First-principles data

formula & symmetry & method & calculated minimum direct band gap [eV] \\
\hline
Ba3SrCa2Mo2O12 & P-4m2 & HSE06 & 3.44 \\